With CCSD(T)//ωB97X-D3(BJ), we obtain for the reaction GaClBr$_{2}$(g) + e⁻ → GaClBr⁻(g) + Br(g) (remark: not checked against measurements) a reaction threshold energy from thermochemistry at 0 K of 0.41 eV.
With PBEsol (partly with r2SCAN force constants) + T-matrix and Boltzmann transport, we obtain for Al-site Re in alpha-Al$_{2}$O$_{3}$ (q = +1, S = 3/2, n$_{def}$ = 1×10²⁰ cm⁻³, without phonon–carrier scattering, orientational average) (remark: the same calculation in r2SCAN missed its lab check on dopants that give free carriers; leaves out scattering by the defect's spin or reorientation; may not be converged in the phonon mesh) a LTC at room temperature with the defect modelled solely by its mass difference ΔM of 25.9 W/m-K.
Calculations on the 91 O atoms in a-InGaZnO (In:Ga:Zn = 2:1:2) (non-defective cell, melt-quench realization 1) with LAK on r2SCAN geometries (remark: such values missed their lab check; a learned potential made the glass) yield a ¹⁷O C_Q magnitude averaged over all sites of 2.94 MHz, a mean absolute ¹⁷O quadrupolar coupling constant C_Q over the 37 sites coordinated by 3 metal atoms of 4.09 MHz and a mean absolute ¹⁷O quadrupolar coupling constant C_Q over the 54 sites coordinated by 4 metal atoms of 2.16 MHz.
Calculations on the reaction Pt(CH3)2(Cp)* → Pt(CH3)(Cp)* + CH3* on Si-terminated PtSi(011) (axes b < a < c) with harmonic transition-state theory on RPBE//rev-vdW-DF2 (remark: the barrier may be far too high, as the path may not begin at the reactant's lowest pose) yield a log₁₀ of the forward rate constant k$_{f}$ (s⁻¹) at 200 °C of 7.5, a log₁₀ of the forward rate constant k$_{f}$ (s⁻¹) at 300 °C of 8.6 and a log₁₀ of the forward rate constant k$_{f}$ (s⁻¹) at 400 °C of 9.3.
With transition-state theory on r2SCAN+rVV10, we obtain for tricarbonyl(trimethylenemethane)ruthenium adsorbed on a full inhibitor layer of (dimethylamino)trimethylsilane (bound by SiMe3(NMe2) → SiC5H14N* + ½ H2; 2.0 per nm²), less one molecule per cell, on bare tungsten(110) (1.48 nm² of surface per supercell) (remark: not checked against measurements; with estimated vibrations) an Arrhenius E$_{a}$ for molecular desorption at 250 °C of 5.41 eV, a log10(A$_{des}$ / s⁻¹) for molecular desorption at 250 °C of 20.3, a decadic logarithm of the molecular desorption rate constant in s⁻¹ at 150 °C of -44.2, a decadic logarithm of the molecular desorption rate constant in s⁻¹ at 250 °C of -31.8 and a decadic logarithm of the molecular desorption rate constant in s⁻¹ at 350 °C of -23.5.
With binary-encounter-Bethe (BEB) theory on Hartree-Fock orbitals with an ωB97M-V threshold, we obtain for gaseous IrF6 (name: iridium hexafluoride) (remark: not checked against measurements; its ionization threshold is unsure; Hartree-Fock's electronic state may differ from DFT's) a total electron-impact ionization cross section at 15 eV of 0.119 Å², a total electron-impact ionization cross section at 20 eV of 0.699 Å², a total electron-impact ionization cross section at 30 eV of 3.30 Å², a total electron-impact ionization cross section at 50 eV of 6.70 Å², a total electron-impact ionization cross section at 70 eV of 8.31 Å² and a total electron-impact ionization cross section at 100 eV of 9.24 Å².
Calculations on the gas-phase oxidative addition Rh(acac)(CO) + N2H4 → Rh(acac)(NH2)2(CO) (acac: acetylacetonate) with transition-state theory with Eckart tunneling on ωB97M-V//ωB97X-D3(BJ) (remark: this method missed its lab check on rates; spin-contaminated; may be far slower at low pressure) yield a base-10 logarithm of the limiting high-pressure rate constant k$_{∞}$ in cm³ molecule⁻¹ s⁻¹ at 100 °C of -21.9, a base-10 logarithm of the limiting high-pressure rate constant k$_{∞}$ in cm³ molecule⁻¹ s⁻¹ at 200 °C of -20.3, a base-10 logarithm of the limiting high-pressure rate constant k$_{∞}$ in cm³ molecule⁻¹ s⁻¹ at 300 °C of -19.3 and a base-10 logarithm of the limiting high-pressure rate constant k$_{∞}$ in cm³ molecule⁻¹ s⁻¹ at 400 °C of -18.5.
Calculations on rs-AlN with 8.33 cation% B and 8.33 cation% Lu (zero stress, one Al$_{40}$B$_{4}$Lu$_{4}$N$_{48}$ special quasirandom structure (SQS)) with r2SCAN (remark: the same calculation in r2SCAN+rVV10 missed its lab check) yield a ΔE relative to wurtzite of 355.0 meV per formula unit.
With ωB97M-V/C-PCM//B3LYP-D4 with no outer waters and a literature proton hydration energy, we obtain for the reaction [Cd(C$_{2}$H$_{3}$N$_{3}$)(H$_{2}$O)$_{5}$]²⁺ ⇌ [Cd(C$_{2}$H$_{2}$N$_{3}$)(H$_{2}$O)$_{5}$]⁺ + H⁺ in aqueous solution (ligand, in any protonation state: 1,2,4-triazole) (remark: the same calculation in ωB97M-V/SMD missed its lab check) a pKa (25 °C) of 4.7.
With LAK on r2SCAN geometries, we obtain for an In atom (bonded to 5 O; 3.71 Å from the defect) at an O vacancy (charge +2; the missing O was bonded to 4 In; nearest metals In at 2.2 Å, In at 2.2 Å, In at 2.7 Å, In at 3.4 Å and In at 3.7 Å) in a-InGaZnO (In:Ga:Zn = 4:1:1) (remark: such values missed their lab check, which had only other elements; a learned potential made the glass; includes a lasting rearrangement of the glass; the sign means little, as η is near 1) a ¹¹⁵In NQCC (C_Q) of -222 MHz.
Calculations on Sb on Zn's site in wurtzite ZnO (P63mc) (charge +1, no free-carrier scattering, 1e20 defects/cm³) with HSE06 (partly with r2SCAN force constants) + T-matrix and Boltzmann transport (remark: the same calculation in r2SCAN missed its lab check on dopants that give free carriers; the defect's scattering is probably a little low; the longest shear waves are probably too slow) yield an average inverse relaxation time for phonon-defect scattering at 0.5 THz of 0.69 ns⁻¹ and an average inverse relaxation time for phonon-defect scattering at 1 THz of 15 ns⁻¹.
Calculations on a w-Al$_{0.67}$Sc$_{0.33}$N(0001) capacitor (Pt(111) electrodes, shorted, V = 0) (8 cation planes thick, ordered alloy with zigzag chains of the rarer cation, fcc Pt strained to fit the film, abrupt single-domain model, with 1/3 N added for each outermost cation at its top interface, polarized away from the top interface, planes counted from the interface that the polarization points away from) with r2SCAN+rVV10 (remark: not checked against measurements) yield a layer-averaged cation Bader charge (cation layer 1) of 2.22 e, a layer-averaged cation Bader charge (cation layer 2) of 2.23 e, a layer-averaged cation Bader charge (cation layer 3) of 2.23 e, a layer-averaged cation Bader charge (cation layer 4) of 2.23 e, a layer-averaged cation Bader charge (cation layer 5) of 2.23 e and a layer-averaged cation Bader charge (cation layer 6) of 2.23 e.
With HSE06-D3(BJ)//r2SCAN+rVV10, we obtain for the reaction SiH4(g) → SiH3* + H* (dissociative adsorption; SiH3 goes to the C atom and H to the Si atom) at an atom of a step's edge and a top atom bonded to it (bare Si and bare C) on stepped (000-1) surface of 4H-SiC (bilayer step height), all other surface sites capped by H (slab model with a 2.62 nm² lateral cell) (remark: not checked against measurements) an adsorption energy before reaction (negative if bound) of -0.48 eV and an energy of the product relative to the separated reactants of -3.30 eV.
With LAK on r2SCAN geometries, we obtain for an In atom (neighbours O at 2.02, 2.11, 2.12 and 2.18 Å; nearest metal Ga at 3.12 Å; 2.41 Å from the defect) at an O vacancy (charge +1; the missing O was bonded to 3 In; nearest metals In at 2.1 Å, In at 2.3 Å, In at 2.4 Å, In at 2.8 Å and Ga at 3.7 Å) in amorphous In-Ga oxide (In:Ga = 3:1) (remark: not checked against measurements; a learned potential made the glass; it may ionize in a larger cell; the isotropic part lacks core polarization; this form is never the stable one in HSE06) a ¹¹⁵In isotropic hyperfine coupling constant of 326 MHz, a principal ¹¹⁵In hyperfine coupling constant of least magnitude of 315 MHz, a ¹¹⁵In hyperfine coupling tensor principal component (intermediate in magnitude) of 317 MHz and a ¹¹⁵In hyperfine interaction along the principal axis of strongest coupling of 346 MHz.
With r2SCAN on r2SCAN+rVV10 geometries, we obtain for an isolated slab with 2 metal-atom layers built from bulk P42/nmc ZrO$_{2}$ in the (110) orientation (indexed to lattice parameters 3.6, 3.6 and 5.2 Å, clean slab with relaxed in-plane lattice vectors, no symmetry breaking allowed, areas of the bulk-truncated slab) (remark: not checked against measurements) a bulk energy difference ΔE, parent phase minus monoclinic (P21/c) phase of 79.8 meV per cation.
Calculations on CH$_{3}$CH(CH$_{3}$)CH$_{2}$C(CH$_{3}$)CH$_{3}$(a) → CH$_{3}$CH(CH$_{3}$)CHC(CH$_{3}$)CH$_{3}$(a) + H(a) on the Ru(10-11) facet with optB88-vdW//rev-vdW-DF2 (remark: not checked against measurements) yield a reaction energy for separately adsorbed reactants and products of -0.51 eV.